Si: the Si(001) surface with 3 Ge added, structure 274d1b / r²SCAN / E_rel (start = 0): -1.28 eV